Relaxed structures from a DFT study of interstitial Li at the perfect basal screw dislocation in AlN (P63mc)

They can include metastable forms and reference structures, such as a clean host or a free molecule. Learned potentials proposed many of the starting structures, and made any amorphous part.

The defect in the dipole's cell (Al288LiN288, charge -1), relaxed in r2SCAN:
577
Lattice="16.2484 -14.9327 1.5532 16.1962 14.9327 -1.5536 0 0 12.4276" pbc="T T T"
N 22.723 7.176 -0.68
Al 10.137 7.757 -0.581
Al 20.931 7.769 -0.504
N 20.934 9.668 -0.46
N 20.919 4.719 -0.447
Al 11.942 5.274 -0.389
N 11.932 7.165 -0.422
N 17.325 7.179 -0.383
Al 15.529 7.766 -0.357
Al 11.941 10.24 -0.4
N 15.537 4.684 -0.305
Al 17.328 5.284 -0.335
N 15.532 9.66 -0.329
Al 17.322 10.257 -0.34
N 17.324 12.152 -0.252
N 11.927 2.184 -0.187
N 17.326 2.198 -0.207
Al 15.533 2.787 -0.182
Al 15.53 12.745 -0.197
Al 17.364 0.301 -0.009
Al 30.889 0.305 0.006
N 15.574 -0.298 0.061
Al 11.96 0.283 0.13
Al 20.945 -2.234 0.241
N 3.779 2.202 0.207
N 11.96 -2.807 0.336
N 10.204 -0.314 0.335
Al 29.056 2.792 0.285
Al 10.177 -2.2 0.49
Al 7.441 2.79 0.529
N 10.159 -5.277 0.624
Al 22.774 -4.618 0.617
N 22.765 -2.688 0.607
Al 25.115 0.24 0.609
N 25.381 2.184 0.558
N 7.439 4.685 0.59
Al 25.433 5.238 0.644
Al 6.532 -4.675 0.924
Al 23.615 2.755 0.921
N 23.627 4.672 0.91
Al 23.64 7.759 0.853
N 26.399 -5.288 0.971
N 6.519 -2.774 0.962
Li 22.646 -0.766 1.038
Al 9.225 5.273 0.959
N 9.217 7.172 0.961
Al 20.023 5.292 1.118
N 20.019 7.187 1.064
Al 12.835 7.758 1.143
Al 20.021 10.254 1.114
Al 4.73 -2.2 1.187
Al 26.447 -2.169 1.223
N 9.179 2.18 1.225
N 20.034 2.208 1.216
N 12.846 4.678 1.187
N 18.231 4.693 1.22
Al 14.636 5.275 1.236
N 14.631 7.169 1.195
Al 18.225 7.771 1.164
N 12.84 9.646 1.162
N 18.227 9.666 1.201
Al 14.627 10.252 1.23
N 28.216 -2.811 1.294
Al 6.481 0.325 1.32
Al 18.236 2.793 1.317
N 14.636 12.146 1.34
Al 18.223 12.742 1.31
N 4.723 -0.302 1.4
N 14.628 2.189 1.387
Al 12.839 2.785 1.35
N 18.303 -0.286 1.549
N 31.792 -0.291 1.538
Al 1.125 0.305 1.518
Al 20.109 0.32 1.454
Al 14.657 0.289 1.595
Al 28.214 0.308 1.604
N 14.661 -12.726 1.743
Al 18.245 -12.132 1.735
N 12.879 -0.309 1.695
N 26.521 -0.339 1.683
N 14.658 -2.796 1.793
N 20.053 -2.783 1.837
Al 18.268 -2.19 1.758
N 28.159 2.212 1.838
Al 4.684 2.809 1.799
N 18.259 -10.234 1.862
Al 14.656 -9.657 1.888
Al 20.05 -9.637 1.936
N 14.654 -7.759 1.924
Al 18.254 -7.165 1.924
N 18.26 -5.269 1.888
Al 14.655 -4.694 1.897
Al 12.867 -2.207 1.857
Al 9.223 0.266 1.881
N 12.867 -10.243 1.971
N 20.051 -7.744 2.005
Al 12.854 -7.187 2.001
N 12.863 -5.288 1.993
Al 20.056 -4.681 1.954
N 6.44 2.177 1.953
N 9.235 -2.782 2.09
Al 26.35 2.757 2.063
Al 6.507 5.274 2.132
N 9.233 -7.777 2.186
Al 23.671 -7.161 2.238
N 23.689 -5.254 2.202
Al 9.245 -4.684 2.189
N 24.028 -0.438 2.192
N 26.357 4.672 2.173
Al 23.828 -2.297 2.305
N 22.723 7.178 2.427
N 7.451 -5.267 2.451
Al 25.51 -4.73 2.536
Al 7.454 -2.192 2.502
Al 22.728 5.275 2.475
Al 10.137 7.746 2.547
N 22.69 2.168 2.581
N 10.153 4.676 2.557
Al 20.931 7.77 2.601
N 20.934 9.668 2.646
N 25.554 -2.872 2.718
N 3.818 -2.782 2.741
N 7.507 -0.297 2.72
N 20.928 4.7 2.667
Al 11.943 5.272 2.719
N 11.934 7.161 2.688
N 17.323 7.177 2.722
Al 15.527 7.766 2.75
Al 11.937 10.234 2.718
Al 10.15 2.79 2.767
Al 20.926 2.8 2.753
N 15.534 4.683 2.801
Al 17.325 5.282 2.769
N 15.53 9.66 2.779
Al 17.321 10.256 2.767
Al 29.09 -2.186 2.891
N 11.928 2.183 2.918
N 17.323 2.195 2.889
Al 15.531 2.786 2.92
N 17.321 12.152 2.855
Al 15.526 12.744 2.912
N 2.03 -0.293 3.042
Al 3.809 0.311 3.005
N 20.987 -0.312 3.075
N 29.117 -0.295 3.14
Al 17.357 0.298 3.08
Al 30.883 0.303 3.121
N 15.569 -0.3 3.157
Al 11.96 0.282 3.234
Al 22.756 0.327 3.235
N 17.351 -12.729 3.27
Al 15.558 -12.138 3.306
N 17.353 -2.786 3.32
Al 15.562 -2.2 3.322
Al 25.413 0.196 3.343
N 3.779 2.202 3.314
N 15.564 -10.24 3.427
Al 17.354 -9.649 3.422
Al 17.355 -4.683 3.43
N 11.961 -2.807 3.441
Al 20.981 -2.219 3.398
N 10.204 -0.314 3.44
Al 29.062 2.789 3.393
N 20.957 -10.226 3.491
Al 11.951 -9.671 3.548
N 17.354 -7.753 3.472
Al 15.556 -7.172 3.473
N 15.561 -5.275 3.452
N 20.96 -5.278 3.531
N 11.946 -7.766 3.566
Al 20.957 -7.171 3.579
Al 11.956 -4.702 3.551
Al 10.177 -2.2 3.595
N 25.411 2.159 3.611
Al 7.441 2.787 3.636
Al 10.15 -7.182 3.718
N 10.159 -5.277 3.727
Al 22.76 -4.703 3.746
N 22.742 -2.825 3.725
N 7.437 4.681 3.697
Al 25.446 5.268 3.749
N 22.754 -7.76 3.767
Al 6.532 -4.673 4.03
Al 23.66 2.804 4.043
N 23.648 4.698 4.016
Al 23.64 7.766 3.959
N 26.399 -5.304 4.117
N 6.519 -2.773 4.068
Al 9.225 5.263 4.07
N 9.214 7.155 4.076
Al 20.015 5.294 4.219
N 20.016 7.189 4.167
Al 20.021 10.255 4.22
Al 4.73 -2.199 4.293
N 9.18 2.179 4.332
N 19.992 2.198 4.333
N 12.844 4.678 4.296
N 18.222 4.695 4.326
Al 14.634 5.276 4.343
N 14.63 7.17 4.302
Al 12.834 7.76 4.253
Al 18.222 7.772 4.269
N 12.84 9.649 4.276
N 18.226 9.666 4.307
Al 14.626 10.253 4.34
N 28.207 -2.813 4.418
Al 26.432 -2.203 4.357
Al 6.482 0.324 4.428
Al 18.211 2.796 4.424
Al 18.223 12.742 4.416
N 4.723 -0.302 4.507
N 14.627 2.188 4.491
Al 12.837 2.785 4.457
N 14.631 12.147 4.45
N 31.787 -0.293 4.649
Al 1.122 0.304 4.627
Al 20.009 0.302 4.582
N 18.234 -0.298 4.657
Al 14.654 0.288 4.697
Al 28.178 0.293 4.725
Al 18.244 -12.134 4.843
N 12.876 -0.309 4.799
N 23.712 -0.274 4.801
N 26.444 -0.35 4.79
N 14.664 -12.728 4.851
N 14.658 -2.795 4.896
N 20.034 -2.792 4.947
Al 18.251 -2.199 4.863
N 28.155 2.201 4.941
Al 4.684 2.806 4.908
N 18.256 -10.237 4.969
Al 14.659 -9.657 4.995
Al 20.048 -9.644 5.046
N 14.655 -7.759 5.03
Al 18.253 -7.167 5.032
N 18.252 -5.273 4.996
Al 14.656 -4.693 5.003
Al 12.867 -2.207 4.961
Al 9.224 0.266 4.988
N 12.87 -10.244 5.078
N 20.047 -7.754 5.117
Al 12.856 -7.182 5.108
N 12.863 -5.284 5.099
Al 20.049 -4.686 5.062
N 6.44 2.175 5.061
Al 26.353 2.754 5.139
N 9.236 -2.781 5.196
Al 6.504 5.267 5.242
N 9.236 -7.759 5.293
N 23.678 -5.29 5.322
Al 9.246 -4.683 5.294
Al 23.666 -2.157 5.29
N 26.362 4.672 5.266
Al 23.671 -7.179 5.357
N 22.72 7.187 5.53
N 7.451 -5.261 5.557
Al 25.461 -4.682 5.644
Al 7.455 -2.192 5.609
N 22.648 2.234 5.648
Al 22.721 5.287 5.577
Al 10.13 7.764 5.647
N 10.154 4.672 5.666
Al 20.927 7.773 5.707
N 3.818 -2.781 5.847
N 25.428 -2.79 5.814
N 7.508 -0.298 5.827
N 20.914 4.72 5.77
Al 11.939 5.275 5.825
N 11.926 7.167 5.794
N 17.321 7.18 5.829
N 20.933 9.671 5.752
Al 11.922 10.248 5.823
Al 10.151 2.788 5.876
Al 20.886 2.827 5.851
N 15.53 4.685 5.908
Al 17.32 5.286 5.876
Al 15.526 7.768 5.857
N 15.531 9.661 5.885
Al 17.321 10.257 5.873
Al 29.085 -2.185 6.006
N 11.929 2.181 6.026
N 17.31 2.198 6.002
Al 15.521 2.788 6.029
N 17.322 12.153 5.961
Al 15.529 12.746 6.018
N 2.031 -0.293 6.149
Al 3.809 0.311 6.113
Al 22.616 0.362 6.079
N 20.871 -0.293 6.174
N 29.099 -0.296 6.248
Al 17.327 0.298 6.195
Al 30.871 0.302 6.228
N 15.548 -0.301 6.268
Al 11.962 0.281 6.342
N 17.35 -12.731 6.378
Al 15.557 -12.14 6.415
N 17.342 -2.789 6.43
Al 15.553 -2.2 6.43
Al 25.289 0.25 6.411
N 3.779 2.201 6.423
N 15.564 -10.242 6.535
Al 17.353 -9.65 6.53
Al 17.349 -4.685 6.538
N 11.962 -2.805 6.548
Al 20.94 -2.199 6.504
N 10.205 -0.314 6.547
Al 29.056 2.787 6.499
N 20.955 -10.232 6.6
N 17.351 -7.755 6.58
Al 15.554 -7.172 6.581
N 15.556 -5.276 6.56
N 20.952 -5.281 6.639
Al 11.954 -9.668 6.652
N 11.948 -7.763 6.672
Al 20.956 -7.172 6.688
Al 11.958 -4.699 6.659
Al 10.177 -2.2 6.702
N 25.388 2.198 6.678
Al 7.442 2.787 6.745
Al 10.154 -7.172 6.826
N 10.16 -5.271 6.834
Al 22.746 -4.672 6.837
N 22.699 -2.794 6.794
N 7.439 4.68 6.806
Al 25.445 5.271 6.845
N 22.748 -7.772 6.88
Al 6.532 -4.671 7.136
Al 23.638 2.817 7.107
N 23.644 4.714 7.109
Al 23.641 7.771 7.063
N 26.382 -5.277 7.208
N 6.52 -2.772 7.175
Al 9.225 5.269 7.174
N 9.212 7.164 7.178
Al 20.009 5.304 7.328
N 20.015 7.196 7.275
Al 20.021 10.257 7.327
Al 4.73 -2.199 7.4
Al 26.389 -2.155 7.448
N 9.18 2.177 7.441
N 19.98 2.218 7.444
N 12.842 4.68 7.403
N 18.218 4.702 7.433
N 14.628 7.172 7.409
Al 12.832 7.764 7.355
Al 18.22 7.775 7.376
N 12.838 9.652 7.372
N 18.226 9.668 7.413
Al 14.625 10.254 7.443
N 28.173 -2.793 7.52
N 23.654 -0.267 7.494
Al 6.483 0.324 7.535
Al 18.2 2.805 7.533
Al 14.632 5.278 7.451
Al 18.224 12.743 7.521
N 4.724 -0.302 7.614
N 14.624 2.19 7.603
Al 12.835 2.786 7.566
N 14.632 12.147 7.551
Al 1.122 0.305 7.732
Al 19.972 0.323 7.689
N 18.21 -0.296 7.771
N 31.787 -0.291 7.75
Al 14.651 0.289 7.813
Al 28.153 0.298 7.831
N 12.874 -0.309 7.911
N 26.39 -0.293 7.858
N 14.658 -12.729 7.957
Al 18.243 -12.134 7.951
N 14.655 -2.795 8.007
Al 18.237 -2.196 7.973
N 28.145 2.205 8.044
Al 4.685 2.808 8.015
N 18.255 -10.237 8.077
Al 14.657 -9.658 8.102
N 14.654 -7.76 8.138
Al 18.25 -7.167 8.14
N 18.246 -5.273 8.105
Al 14.654 -4.693 8.111
N 20.014 -2.789 8.059
Al 12.865 -2.206 8.071
Al 9.225 0.265 8.096
N 12.868 -10.245 8.183
Al 20.047 -9.644 8.153
N 20.044 -7.755 8.225
Al 12.856 -7.181 8.216
N 12.862 -5.284 8.208
Al 20.043 -4.683 8.166
N 6.44 2.175 8.168
Al 26.345 2.764 8.227
N 9.237 -2.779 8.304
Al 6.507 5.274 8.349
N 9.238 -7.755 8.395
N 23.67 -5.278 8.416
Al 9.247 -4.681 8.402
Al 23.659 -2.094 8.359
N 26.358 4.677 8.365
Al 23.668 -7.169 8.457
N 22.72 7.197 8.634
N 7.452 -5.258 8.663
Al 25.449 -4.657 8.739
Al 7.455 -2.192 8.717
N 22.67 2.266 8.7
Al 22.723 5.301 8.673
Al 10.128 7.771 8.746
N 10.153 4.675 8.772
Al 20.927 7.778 8.814
N 25.413 -2.767 8.905
N 7.508 -0.298 8.934
Al 22.669 0.386 8.886
Al 20.897 2.835 8.948
N 20.919 4.728 8.875
Al 11.939 5.278 8.932
N 11.926 7.172 8.9
N 17.322 7.182 8.937
N 20.932 9.674 8.86
Al 11.932 10.241 8.924
N 3.819 -2.78 8.953
Al 10.15 2.79 8.983
N 15.531 4.686 9.015
Al 17.321 5.288 8.986
Al 15.527 7.768 8.963
N 15.532 9.661 8.989
Al 17.322 10.258 8.979
Al 29.085 -2.182 9.105
N 11.928 2.183 9.135
N 17.312 2.2 9.115
Al 15.523 2.79 9.139
N 17.324 12.153 9.067
Al 15.531 12.746 9.12
N 20.922 -0.274 9.231
Al 3.81 0.311 9.219
N 2.031 -0.292 9.253
N 29.106 -0.293 9.337
Al 17.336 0.302 9.316
Al 30.872 0.304 9.328
N 15.554 -0.299 9.384
N 17.347 -12.729 9.485
Al 15.553 -12.139 9.522
N 17.337 -2.786 9.543
Al 15.55 -2.199 9.541
Al 11.961 0.282 9.452
N 3.779 2.202 9.528
N 15.561 -10.241 9.643
Al 17.352 -9.649 9.637
Al 17.347 -4.684 9.646
Al 20.954 -2.187 9.587
Al 25.44 0.281 9.58
Al 29.044 2.783 9.61
N 20.957 -10.228 9.708
N 17.35 -7.754 9.689
Al 15.553 -7.173 9.69
N 15.555 -5.277 9.669
N 20.951 -5.282 9.74
N 11.962 -2.805 9.657
N 10.205 -0.314 9.657
Al 11.953 -9.67 9.757
N 11.948 -7.765 9.779
Al 20.956 -7.17 9.791
Al 11.957 -4.7 9.768
Al 10.177 -2.2 9.811
N 25.412 2.21 9.792
Al 10.153 -7.175 9.934
N 10.16 -5.273 9.943
Al 22.745 -4.668 9.932
N 22.698 -2.797 9.887
Al 7.442 2.789 9.851
N 7.439 4.682 9.912
N 22.751 -7.762 9.987
Al 25.456 5.262 9.958
Al 6.533 -4.674 10.245
N 23.717 -0.325 10.197
Al 23.661 2.855 10.162
N 23.651 4.735 10.2
Al 23.643 7.759 10.174
N 26.382 -5.268 10.301
N 6.52 -2.773 10.283
Al 9.223 5.272 10.278
N 9.211 7.169 10.279
Al 20.015 5.305 10.435
N 20.017 7.196 10.383
Al 20.021 10.255 10.436
Al 4.73 -2.2 10.507
Al 26.428 -2.159 10.542
N 9.179 2.179 10.548
N 20.001 2.21 10.541
N 12.845 4.68 10.508
N 18.225 4.699 10.539
N 14.632 7.17 10.516
Al 12.836 7.76 10.462
Al 18.222 7.775 10.484
N 12.845 9.646 10.478
N 18.225 9.669 10.521
Al 14.63 10.252 10.549
N 28.202 -2.813 10.622
Al 6.482 0.324 10.641
Al 18.217 2.8 10.639
Al 14.636 5.277 10.559
Al 18.223 12.742 10.629
N 4.723 -0.302 10.72
N 14.627 2.191 10.713
Al 12.838 2.787 10.673
N 14.643 12.145 10.657
Al 1.124 0.306 10.836
Al 20.052 0.316 10.788
N 18.266 -0.292 10.88
N 26.479 -0.347 10.93
N 31.791 -0.29 10.852
Al 14.655 0.291 10.924
Al 28.176 0.289 10.944
N 12.878 -0.308 11.021
N 14.652 -12.727 11.064
Al 18.244 -12.132 11.057
N 14.656 -2.795 11.118
N 20.022 -2.789 11.147
Al 18.244 -2.193 11.076
Al 4.685 2.809 11.121
N 18.258 -10.234 11.184
Al 14.652 -9.66 11.21
N 14.652 -7.761 11.246
Al 18.251 -7.165 11.247
N 18.251 -5.271 11.212
Al 14.654 -4.693 11.22
Al 12.866 -2.206 11.18
Al 9.224 0.267 11.203
N 28.147 2.198 11.165
N 12.861 -10.248 11.292
Al 20.049 -9.637 11.262
N 20.049 -7.744 11.336
Al 12.852 -7.186 11.325
N 12.862 -5.287 11.316
Al 20.046 -4.687 11.263
N 6.44 2.176 11.275
N 9.236 -2.782 11.412
Al 23.728 -2.073 11.387
Al 26.328 2.702 11.386
N 9.243 -7.761 11.505
N 23.674 -5.253 11.526
Al 9.246 -4.685 11.511
N 26.346 4.642 11.49
Al 6.507 5.277 11.453
Al 23.669 -7.153 11.564
Al 22.924 0.469 11.665
N 22.703 2.317 11.744
N 7.452 -5.265 11.772
Al 25.466 -4.659 11.842
Al 7.454 -2.193 11.824
Al 22.729 5.269 11.79
N 10.153 4.678 11.877
N 25.444 -2.769 12.008
N 7.507 -0.298 12.042
Al 20.916 2.827 12.039
N 3.818 -2.781 12.061
Al 10.15 2.792 12.088
Al 29.099 -2.186 12.205
N 21.079 -0.282 12.332
Al 3.809 0.311 12.325
N 2.03 -0.292 12.36
N 29.131 -0.298 12.449
N 17.348 -12.728 12.59
Al 15.554 -12.138 12.626
Al 15.561 -2.199 12.648
N 15.562 -10.241 12.748
Al 17.352 -9.648 12.743
N 17.353 -2.782 12.651
N 20.959 -10.228 12.813
N 17.351 -7.753 12.795
Al 15.554 -7.172 12.795
N 15.56 -5.275 12.775
N 20.977 -5.244 12.847
Al 17.353 -4.681 12.754
Al 11.94 -9.683 12.87
N 11.942 -7.774 12.888
Al 20.967 -7.151 12.899
Al 11.956 -4.702 12.875
Al 10.15 -7.182 13.045
N 22.754 -7.758 13.09
